Simulation summary

Compound	Space group	System	Method	Substitutional energy [eV]
orthorhombic BaSe3	#63	As substitutional on Se (5-fold site), 1 of 24 replaced	DFT (PBEsol)	1.5